cleavage of hydrogen from surface-bound HN(CH₃)₂, with N(CH₃)₂ and H both staying adsorbed, on Ni₂Al₃(101̄1) terminated by aluminum
functional: rev-vdW-DF2
remark: not checked against measurements
reaction energy with each species adsorbed separately: -0.65 eV

conversion of adsorbed RuCl₄ and adsorbed AlH₃ into adsorbed AlH₃Cl and adsorbed RuCl₃ on Al/Ru-terminated RuAl(110)
functional: optB88-vdW//rev-vdW-DF2
remark: this method puts whole depositions too far uphill
reaction energy with each species adsorbed separately: 0.71 eV

surface step HMeamd(a) → Meamd(a) + H(a) on a CoSi₂(110) slab terminated by both Co and Si, HMe-amd: N,N'-dimethylacetamidine, Me-amd: N,N'-dimethylacetamidinate
functional: RPBE//rev-vdW-DF2
remark: not checked against measurements
reaction energy with each species adsorbed separately: -0.32 eV

fluorinated β-Ga2O3(010), with 11.6 F per nm², ligand transfer F* + GeCl4 → Cl* + GeFCl3, which hands Cl to a top Ga atom (originally bonded to 3 F and 2 O), 1.37 nm² cell
functional: rev-vdW-DF2//r2SCAN+rVV10
remark: not checked against measurements; the ligand ends on another atom; the surface is metastable, as it has a lower form
energy change from the most tightly bound state found to the separated products: 0.75 eV

Ge(111) whose top-layer Ge atoms each carry one F, etch step Cl2(g) → Cl (on a further Ge) + Cl (on a further Ge), with the surface's Ge-Ge and Ge-Ge parted, and Ge-F formed (the first reaction of Cl2 near the Ge-Ge back bond of (*Ge)GeF3; once the site has reacted with 2 F2), 1.25 nm² cell
functional: rev-vdW-DF2//r2SCAN+rVV10
remark: not checked against measurements; a ligand bridges two atoms, which the equation doesn't show; an adsorbed atom starts beneath the surface
E(product) − E(separated reactants): -1.29 eV

a-As₂Se₃, reaction As-Se + H2 → As-H + H-Se of one molecule with one As-Se bond, at one 2.46 Å bond picked as typical, with the attacked As bonded to 3 Se, and the leaving Se to 1 Se and 1 As at an angle of 108° to the bond
functional: r2SCAN+rVV10
remark: this method missed its lab check on reaction energies; a learned potential made the glass
ΔE_rxn (vs. free molecule + empty glass, negative = favourable): 0.34 eV

the reaction CH3CH2I* → CH3CHI* + H* on Ru(0001) precovered with 3.1 Me-amd per nm², 1.59 nm² cell, Me-amd: N,N'-dimethylacetamidinate
functional: RPBE//rev-vdW-DF2
remark: not checked against measurements
reaction energy with each species adsorbed separately: 1.77 eV

otherwise clean Si(001)-2×1 with rebonded SB steps, reaction CH3* + H* → CH4(g) (recombinative desorption) at the two atoms of the upper terrace's last dimer (Si-CH3 and Si-H), 4.73 nm² cell
functional: RPBE//r2SCAN+rVV10
remark: not checked against measurements; its electronic state is in doubt; the steps were kept buckled, though a level form with spins is lower in some methods
energy of reaction to the adsorbed products (desorption not included): 1.50 eV

hydroxylated α-cristobalite SiO₂(101) (single silanols, 4.9 OH/nm²), reaction O-H* + ZrCp(NMe2)3 → O-Zr(NMe2)3* + CpH (first ligand exchange), 1.63 nm² cell
functional: r2SCAN+rVV10
remark: not checked against measurements; other bonds change too
final-state energy with the by-product desorbed, referenced to the isolated reactants: -2.02 eV
reaction energy from isolated reactants to adsorbed products (before desorption): -1.51 eV

the reaction NH3* → NH2* + H* on Mo(321) precovered with 3.6 N(CH3)2 per nm², 1.11 nm² cell
functional: optB88-vdW//rev-vdW-DF2
remark: not checked against measurements
reaction energy with each species adsorbed separately: -1.31 eV

reaction of adsorbed MoBr₄ with adsorbed SiI₃ to adsorbed MoBr₃ and adsorbed SiBrI₃ on Mo/Si-terminated tetragonal MoSi₂(110)
functional: RPBE//rev-vdW-DF2
remark: this method puts whole depositions too far uphill
reaction energy with each species adsorbed separately: 0.90 eV

a-GeSe, reaction Ge-Ge + H2O → Ge-OH + H-Ge of one molecule with one Ge-Ge bond, at one 2.65 Å bond picked for a low transition state, with the attacked Ge bonded to 2 Se and 2 Ge, and the leaving Ge to 2 Se and 2 Ge at angles of 99°, 108° and 140° to the bond
functional: rev-vdW-DF2 on r2SCAN+rVV10 geometries
remark: the same calculation in r2SCAN+rVV10 missed its lab check on reaction energies; a learned potential made the glass
ΔE_rxn (vs. free molecule + empty glass, negative = favourable): 0.85 eV